DFT results

DFT (r2SCAN) gives LiCa2RhN2 in Pmmm a ratio of the largest to the smallest principal resistivity calculated with r2SCAN of 73.60, a Ziman resistivity ρ_e-ph at T = 77 K (r²SCAN) of 0.65 μΩ-cm, a phonon-limited TCR at 300 K of 0.449 % per K, a Drude relaxation time at 300 K (r2SCAN) of 41.9 fs, an unscreened plasma frequency ω_p from the r²SCAN functional of 4.21 eV and an electrical resistivity of a square nanowire 8 nm wide at 300 K (r2SCAN) of 3.4 μΩ-cm.